{"compound": "initially bare CoSi2(111), ending in a Si-Co-Si trilayer, after adsorbing 24.6 O per nm²", "system": "1.10 nm² cell", "method": "r²SCAN+rVV10", "remark": "a rebuilt layer, which a real surface needn't reach; the slab may be too thin", "mean Bader charge before the modification (surface Co bonded to 1 O of the added atoms) [e]": -1.02, "mean Bader charge after the modification (surface Co bonded to 1 O of the added atoms) [e]": -0.32, "mean length of the intact back bonds to Si before the modification (surface Co bonded to 1 O of the added atoms) [Å]": 2.283, "mean length of the intact back bonds to Si after the modification (surface Co bonded to 1 O of the added atoms) [Å]": 2.274}
{"compound": "α-quartz SiO2(0001) carrying 9.7 F/nm², where 0.7 O/nm² were each replaced by 2 F", "system": "surface unit cell of 1.44 nm²", "method": "r²SCAN+rVV10", "mean Bader charge before the modification (surface Si bonded to 1 F of the added atoms) [e]": 3.37, "mean Bader charge after the modification (surface Si bonded to 1 F of the added atoms) [e]": 3.38, "mean length of the intact back bonds to O before the modification (surface Si bonded to 1 F of the added atoms) [Å]": 1.610, "mean length of the intact back bonds to O after the modification (surface Si bonded to 1 F of the added atoms) [Å]": 1.603}
{"compound": "initially bare 4H-SiC(11-20) after adsorption of 11.2 HCl per nm²", "system": "surface unit cell of 1.07 nm²", "method": "r²SCAN+rVV10", "remark": "a rebuilt layer, which a real surface needn't reach", "mean Bader charge before the modification (lifted surface Si bonded to 2 Cl of the added atoms) [e]": 2.74, "mean Bader charge after the modification (lifted surface Si bonded to 2 Cl of the added atoms) [e]": 2.90, "mean length of the intact back bonds to C before the modification (lifted surface Si bonded to 2 Cl of the added atoms) [Å]": 1.762, "mean length of the intact back bonds to C after the modification (lifted surface Si bonded to 2 Cl of the added atoms) [Å]": 1.906}
{"compound": "initially bare Cu(100), after adsorbing 1.0 S per nm²", "system": "1.01 nm² cell", "method": "r²SCAN+rVV10", "mean Bader charge before the modification (surface Cu bonded to 1 S of the added atoms) [e]": -0.02, "mean Bader charge after the modification (surface Cu bonded to 1 S of the added atoms) [e]": 0.15, "mean length of the intact back bonds to Cu before the modification (surface Cu bonded to 1 S of the added atoms) [Å]": 2.499, "mean length of the intact back bonds to Cu after the modification (surface Cu bonded to 1 S of the added atoms) [Å]": 2.540}